Simulation summary

r2SCAN, of the electrons alone predicts that K2HfF6 in C2/c has a refractive index n of 1.489 and a birefringence Δn of 0.028. In experiments on it, the refractive index is 1.449 (monoclinic, single crystal, least principal value).
LDA, of the electrons alone, at long wavelengths predicts that BaSiN2 in Cmce has a refractive index n of 2.323 and a birefringence Δn of 0.063.
r2SCAN, of the electrons alone, at long wavelengths gives NaCaVO4 in Cmcm a refractive index n of 1.774 and a birefringence Δn of 0.027.
r2SCAN, of the electrons alone, at long wavelengths gives As4Te3S3 in P2_1 a refractive index n of 3.010 and a birefringence Δn of 0.871.
r2SCAN, of the electrons alone, at long wavelengths predicts that TlSbO3 in P-31c has a refractive index n of 1.992 and a birefringence Δn of 0.038.
r2SCAN, of the electrons alone, at long wavelengths gives CaGeP2S6 in P21 a refractive index n of 2.401 and a birefringence Δn of 0.260.
r2SCAN, of the electrons alone, at long wavelengths predicts that RbNaSiF6 in F-43m has a refractive index n of 1.357 and a birefringence Δn of 0.000.
r2SCAN, of the electrons alone, at long wavelengths predicts that monoclinic NbO(PO4) in P21/c has a refractive index n of 1.967 and a birefringence Δn of 0.098.
r2SCAN, of the electrons alone, at long wavelengths predicts that K3Zn2F7 in I4/mmm has a refractive index n of 1.471 and a birefringence Δn of 0.007.
r2SCAN, of the electrons alone, at long wavelengths predicts that Rb2Ti3O7 in C2/m has a refractive index n of 2.019 and a birefringence Δn of 0.134.
r2SCAN, of the electrons alone, at long wavelengths predicts that Rb2HfO3 in Cmcm has a refractive index n of 1.724 and a birefringence Δn of 0.079.
r2SCAN, of the electrons alone, at long wavelengths gives Ba2HfZrO6 in P4/mmm a refractive index n of 2.100 and a birefringence Δn of 0.001.
LDA, of the electrons alone, at long wavelengths predicts that Sc2ZrO5 in P-1 has a refractive index n of 2.225 and a birefringence Δn of 0.037.
r2SCAN, of the electrons alone, at long wavelengths predicts that K2UZrO6 in Fm-3m has a refractive index n of 2.145 and a birefringence Δn of 0.000.
r2SCAN, of the electrons alone, at long wavelengths gives RbLuO2 in I-42d a refractive index n of 1.720 and a birefringence Δn of 0.016.
r2SCAN, of the electrons alone, at long wavelengths predicts that RbF3 in R-3m has a refractive index n of 1.608 and a birefringence Δn of 0.623.